Simulation summary

| compound | symmetry | system | theory | result |
|---|---|---|---|---|
| Ba2PdO3 | Immm | (100)-oriented surface, thickness t = 3.9 Å | DFT-r2SCAN | electron affinity 0.93 eV |
| Si3Ge3N8 | C2 | - | DFT-PBEsol | mean separation ⟨d⟩ between germanium and its 4 closest neighbors 1.845 Å; mean separation ⟨d⟩ between silicon and its 4 closest neighbors 1.749 Å |